{"formula": "alpha-Al2O3", "case": "Ge_Al-V_O pair, charge -2, spin 1/2, about C1 symmetry, nucleus: Al with 5 O at 1.78 to 2.19 Å, 2.36 Å from the atom with the most spin", "xc": "DD-PBE0 on HSE06 geometries", "²⁷Al quadrupolar coupling constant [MHz]": -13.4, "net spin within the atom's Voronoi cell [electrons]": 0.052}